r2SCAN+rVV10 gives one N2 molecule in glassy LaAlO3 (at one supercell's bottleneck, with a closest N–O contact of 2.56 Å and its centre 1.44 Å from the nearest atom of the empty host) (remark: not checked against measurements; a learned potential made the glass; bonds of the glass change; what the saddle joins is unconfirmed; the barrier is only a lower bound for its path; a lower path may be missing; counted from a lower form of the glass; the top is approximate, as no saddle converged) a diffusion energy barrier ΔE_diff (top of the easiest pathway through the glass, with the lowest-energy site as zero) of 2.41 eV.

r2SCAN+rVV10 predicts that the etch step *W + *I → WI(g) (the W is an adatom, and takes I from the terrace) on W(110) with 0.9 I per nm² on its terrace (1.13 nm² cell) (remark: not checked against measurements; a higher saddle may lie on the way; the open-shell product is less sure; the saddle may be that of another motion) has an overall activation energy with desorption included, taken as the largest climb from any state to a later one of 7.65 eV.

HSE06 on r2SCAN geometries predicts that an O atom (bonded to 1 Ga and 3 Zn; to 3 Zn without the defect; 3.56 Å from the defect) at interstitial H (charge +1; as a hydroxyl; nearest metals Ga at 2.5 Å, In at 2.7 Å, Zn at 2.7 Å, Zn at 2.7 Å and Zn at 2.9 Å) in amorphous InGaZnO_x (In/Ga/Zn molar ratio 1/1/2) (remark: such values missed their lab check; a learned potential made the glass) has a ¹⁷O NMR quadrupolar coupling parameter C_Q of -1.61 MHz.

LAK on r2SCAN geometries gives a Zn atom (neighbours O at 1.94, 2.01 and 2.04 Å; H at 1.66 Å; nearest metal Zn at 2.73 Å; 1.66 Å from the defect) at an O vacancy holding two H (charge 0; as two H on metals; the missing O was bonded to 4 Zn; nearest metals Zn at 1.9 Å, Zn at 1.9 Å, Zn at 2.3 Å, Zn at 2.4 Å and Zn at 3.1 Å) in amorphous InZnO_x (In/Zn = 1/5) (remark: such values missed their lab check; a learned potential made the glass) a ⁶⁷Zn quadrupole coupling C_Q (eQV_zz/h) of 9.7 MHz and an asymmetry parameter of the nuclear quadrupole interaction of 0.82.

DFT-HSE06 predicts that a gallium substitutional on zirconium (GaZr) in m-ZrO2 (charge +1, spin 1, about C1 symmetry, nucleus: O with 3 Zr at 2.03 to 2.18 Å, 2.89 Å from the atom with the most spin) (remark: a lower, rearranged state exists) has an isotropic ¹⁷O HFCC of -2.31 MHz, a uniaxial hyperfine constant b of the oxygen-17 nucleus (A∥ = a + 2b) of -2.39 MHz, a ¹⁷O C_Q of -0.97 MHz, a nuclear quadrupole coupling asymmetry η of 0.55, a Voronoi spin population of the atom of 0.025 electrons and an atomic s spin population ρ_s (PAW sphere) of 0.001 electrons.

r2SCAN on r2SCAN+rVV10 geometries gives 2H-WSe2 (space group P63/mmc) doped with 2.0×10²¹ cm⁻³ vanadium occupying 12.5% of the tungsten sites (charge-neutral periodic doped supercell of the layered bulk, at the pristine r2SCAN+rVV10 lattice parameters) (remark: the same calculation in HSE06 missed its lab check) a change in m_opt with SOC relative to without SOC (undoped host, RBA, matched hole density) of 9 %.

DFT-PBEsol predicts that HfO2 in the polar orthorhombic Pca2_1 structure with N substituted on 3.12% and F on 3.12% of the anion sites (Hf32O60N2F2 cell at zero stress, coherent polarization reversal in which polar layers become spacers and vice versa) (remark: not checked against measurements; another path to the same state is lower) has a ferroelectric switching barrier of 105.5 meV per formula unit.

DFT-HSE06 gives C on Hf's site near the interface of amorphous HfO2 on amorphous SiO2 (0.1 Å into the amorphous SiO2 from interface 2, at a site bonded to 7 O) (remark: one site in one model; includes a wider rearrangement of the stack; not converged with the cell's size; this method missed its lab check; includes rebonding) a configuration-coordinate difference ΔQ between the -2 and -4 charge states of 29.6 amu^½ Å.

r2SCAN with HSE06 band edges gives a nickel substitutional on aluminum (NiAl) in cubic gallium aluminum phosphide (GaAl3P4) (#215) (chemically ordered alloy) (remark: such peaks were too low in GaN; this method missed its lab check on levels) a luminescence peak if a centre of charge 0 captures an electron radiatively of 1.11 eV.

HSE06 on r2SCAN+rVV10 geometries predicts that wurtzite Al0.67Sc0.33N with P on 4.17% of the anion sites (stress-free, one quasi-random Al32Sc16P2N46 cell, lowest unconstrained path found for polarization reversal in 48 formula units) (remark: not checked against measurements) has a ferroelectric switching barrier of 57.2 meV per formula unit.

PBEsol on r2SCAN+rVV10 geometries predicts that a ferroelectric Pca2_1 HfO2(111) film sandwiched between Ru(0001) electrodes under short-circuit conditions (6 cation planes thick, hcp Ru strained to fit the film, abrupt single-domain model, polarization counted from cubic fluorite, with 1/2 O removed for each outermost cation at its top interface) (remark: not checked against measurements) has a difference in electron barrier height averaged over both contacts (upward minus downward polarisation) of -0.18 eV and an energy asymmetry between the polar states, E(P_up) − E(P_down) of -0.11 J/m2.

PBEsol ΔSCF on r2SCAN+rVV10 geometries gives a C atom (in a molecule with no bond to the surface; bonded to 3 H and C; one of 2 alike) of intact adsorbed acetylacetone (enol) on amorphous SiO2 with 4.1 OH per nm² (coverage 0.69 per nm²) (remark: not checked against measurements; one small patch, and a learned potential made the glass; the surface is metastable, as it has a lower form) a core-level C 1s binding-energy shift relative to C bonded to 3 H and C in gaseous Hacac, a mean over 2 such atoms of -0.48 eV.

DFT-HSE06 predicts that C on O's site with added H near the interface of amorphous Al2O3 on β-Ga2O3(-201) (0.8 Å into the β-Ga2O3 from interface 1) (remark: one site in one model; the passivant doesn't stay bonded at the defect) has a net spin polarization N↑ − N↓ in charge state +4 of 1 Bohr magnetons and a maximum on-site spin moment from Hirshfeld partitioning, on C, charge state +4 of 0.35 Bohr magnetons.

RPBE on r2SCAN geometries predicts that Y migration by the vacancy mechanism in HfB2 (P6/mmm) (on Hf's site, paired with a vacancy of Hf) (remark: the same calculation in r2SCAN missed its lab check; may not be converged with the cell's size) has an activation energy for diffusion with a frozen-in vacancy concentration of 6.41 eV.

DFT-r2SCAN gives fluorine at the coincidence-lattice interface of copper (111) with the titanium-terminated (111) face of TiN (A = 0.66 nm² per solute, coincidence lattice of 4:3 surface meshes, azimuthal rotation 30°, TiN strained by -2.4% and -2.4%) (remark: not checked against measurements; an idealized interface, with no sites tried inside the TiN; the conductor would break within itself first) an E_seg^FS, solute from a bulk substitutional site in Cu to the Cu fracture surface (negative = binding) of -2.42 eV.

r2SCAN+rVV10 gives the band of the antisymmetric N-H stretch of hydrogen-bonded NH2 bonded to Si (2 modes per cell) at the reacting site before the step N-H* + SiMe3(NMe2) → N-SiMe3* + HNMe2 on β-Si3N4(10-10) with 4.5 NH2 and 4.5 NH per nm² (1.3 nm² cell) (remark: not checked against measurements) an IR band intensity per simulation cell (electric field along the surface normal) of 0.0 km/mol.

ωB97X-D3(BJ) gives the gas-phase ligand exchange WOF4 + Al(C2H5)3 → WO(C2H5)F3 + Al(C2H5)2F a length of the reacting W–F bond in the first reactant of 1.85 Å, a BO_Mayer(W–F) of the reacting bond in reactant 1 of 1.02, a W partial charge in the first reactant (Hirshfeld scheme) of 1.01 e, an Al–C interatomic distance for the bond undergoing reaction in the second reactant of 1.96 Å, a BO_Mayer(Al–C) of the reacting bond in reactant 2 of 1.03 and a Hirshfeld charge on Al in the second reactant of 0.57 e.

r2SCAN on HSE06 geometries predicts that the complex formed by a zirconium substitutional on aluminum and a germanium substitutional on aluminum (ZrAl–GeAl) in alpha-Al2O3 (#167) (spin-1/2 center with charge -1 and roughly C3 symmetry) has a total net spin on aluminum atoms of 0.01 electrons, a total net spin on germanium atoms of 0.41 electrons, a total net spin on oxygen atoms of 0.39 electrons and a total net spin on zirconium atoms of 0.19 electrons.

RPBE//rev-vdW-DF2 gives SiI3CH3* → CH3* + SiI3* on the Si-terminated (10-11) surface of hexagonal MoSi2 (remark: the reactant is unbound in this method, so this means little) an energy barrier for the surface reaction from the adsorbed initial state of 1.59 eV.

ωB97M-V//r2SCAN+rVV10 gives the reaction H2O(g) + Cl* → OH* + HCl(g) (exchange with a surface group; the molecule's H atom bonds to the surface group's Cl atom, and the rest of the molecule stays on the surface) at a surface Ga atom on GaN (10-10) surface, otherwise clean (N-H at a neighbouring site, 1.32 nm² periodic surface cell) (remark: not checked against measurements; no saddle was found) a surface reaction barrier from the adsorbed reactant, E_act of 2.73 eV.

r2SCAN+rVV10 with HSE06 band edges gives a sodium substitutional on hafnium (NaHf) in 1T-HfS2 (#164) (each chemical potential set to the energy per atom of the pure element) (remark: not checked against measurements) a formation energy (E_F = E_g/2) of 5.02 eV and a lowest-formation-energy charge state at midgap of -3 e.

DFT-r2SCAN gives a-In-La-O (In:La = 5:1) containing an H_i defect (site-averaged value) (remark: a learned potential made the glass; probably too shallow; leaves out levels buried in the valence band, so may be too shallow) an occupied Kohn-Sham level of H relative to the CBM, charge state -1 of -1.22 eV.

TASK on r2SCAN+rVV10 geometries gives 2H-MoS2 (space group P63/mmc) doped with 2.3×10²¹ cm⁻³ fluorine occupying 6.25% of the sulfur sites (bulk layered material, dopants in the neutral charge state, periodically repeated, pristine-host r2SCAN+rVV10 cell, Cs (m) point symmetry at the dopant site, without SOC) (remark: not checked against measurements; another form is close in energy, and other methods may prefer it) a VBM shift upon doping, with host-core alignment of -0.047 eV, a Bloch character retained by the valence band edge of 94 %, a F contribution to the valence band maximum of 0.6 %, a valence-band-edge spin splitting ΔE_v (minority − majority) of 0.061 eV, a CBM shift upon doping, with host-core alignment of -0.010 eV and a band-unfolding weight of the CBM state of 82 %.

TASK predicts that a regular Si atom (as a self-trapping site) near the interface of HfO2/nitrided SiO2 on Si(001) (2.9 Å into a-SiO2 from interface 3, where SiO2 meets HfO2 (second interface), site with 4 bonds to O) (remark: one site in one model; shallow levels aren't counted) has an equilibrium charge state for any Fermi level position in the Si gap of 0.00 e.

PBEsol on r2SCAN geometries predicts that vacancy-mediated cobalt diffusion in tetragonal Ru-Al compound Ru2Al3 (#139) (replacing aluminum, with an aluminum-site vacancy as its partner) (remark: not checked against measurements; an upper bound; activation energies built on it missed their lab check) has a migration energy in the (001) plane of 0.93 eV, an upper-bound activation energy for migration in three dimensions of 3.15 eV and a highest transition-state energy among the impurity hops, referenced to the ground-state impurity–vacancy complex of 0.49 eV.

PBEsol ΔSCF on r2SCAN+rVV10 geometries predicts that an Al atom (in C2H6Al; bonded to 2 C, and to 2 P of the surface) of the adsorbed product of the step AlMe3 → AlMe2* + Me* on clean (110) surface of InP (surface coverage 0.68 nm⁻²) (remark: not checked against measurements; the product may have lower forms) has an Al 2p3/2 XPS binding energy relative to that of Al with 3 C neighbours in trimethylaluminium vapour of -1.44 eV.

PBEsol on rescaled r2SCAN geometries predicts that decohesion at a (100) layer of yttrium atoms substituting for molybdenum in cubic Mo (#229) (2.52 Y atoms/nm² (1 per 4 primitive surface cells), charge-neutral supercell, cleaved between atomic layers 1.58 Å apart) (remark: the same calculation in r2SCAN missed its lab check; may be of another magnetic state) has a change in relaxed ideal work of fracture per Y atom (energy at the new surface minus that in the bulk, negative if embrittling) of -3.38 eV and a relative change in relaxed work of separation with respect to the pure crystal of -19.5 %.

a mean-field microkinetic model on r2SCAN+rVV10//rev-vdW-DF2 (worse than guessing on published processes) predicts that ruthenium deposition on Ru(10-11) via successive (η6-PhEt)Ru(η4-butadiene) and O3 thermal ALD half-cycles (doses: 10 Pa for 2 s then 100 Pa for 10 s, with 5 s purges, PhEt: ethylbenzene) (remark: this model missed its lab check; the precursor already loosens a ligand as it lands; the model has no sink for the precursor's carbon, so any that stays limits growth; saturation is unsure, as dense layers rebuild the surface; self-limited growth, with solid RuO2 favoured) has a net growth per cycle (GPC) of Ru at 200 °C of 0.98 atoms/nm².

r2SCAN ΔSCF on r2SCAN+rVV10 geometries gives a surface Ta atom (bonded to H and 10 Ta; level with the adsorbate-free surface's top heavy atom; one of 4 alike) beside reacted SiH4 (split into SiH (on Ta) and 3 × H (on Ta)) on uncovered (110) face of tantalum (surface coverage 0.81 nm⁻²) (remark: its lab check passed, but had no case like this; other products may be lower) a Ta 4f7/2 core-level binding energy relative to E_F (calibrated against one experimental peak) of 21.89 eV, a ΔBE(Ta 4f7/2) vs. the substrate peak of 0.32 eV, a ΔBE_initial(Ta 4f7/2) vs. substrate peak of 0.41 eV and a relaxation contribution to the Ta 4f7/2 chemical shift with respect to the substrate peak of -0.09 eV.

RPBE//rev-vdW-DF2 gives the reaction Rh(hfac)(CO)2* → Rh(CF3C(O)CC(CF3)O)(CO)2* + H* on Rh(211) precovered with 5.6 O per nm² (1.78 nm² cell, hfac: hexafluoroacetylacetonate) an energy of the activated complex relative to the reactant in the gas phase of 2.28 eV.

rev-vdW-DF2 gives Si3H8/Si-terminated Mo3Si(110) with an Br precoverage of 7.4 nm⁻² (surface cell area 1.35 nm²) (remark: it may split as it lands) an adsorbate net charge from Bader charge analysis of 0.00 e, an adsorption-induced work function shift Δφ of -0.01 eV and a top harmonic vibrational frequency of the adsorbed species of 2157 cm-1.

PBEsol on HSE06 geometries predicts that the complex formed by a zirconium substitutional on hafnium and a zirconium substitutional on hafnium (ZrHf–ZrHf) in m-HfO2 (charge -1, spin 1/2, about C1 symmetry, nucleus: O with 2 Hf at 2.00 to 2.10 Å and 1 Zr at 2.09 Å, 2.09 Å from the atom with the most spin) has an isotropic ¹⁷O HFCC of -0.13 MHz, a uniaxial hyperfine constant b of the oxygen-17 nucleus (A∥ = a + 2b) of -2.93 MHz, a ¹⁷O C_Q of 0.70 MHz and a Voronoi spin population of the atom of 0.047 electrons.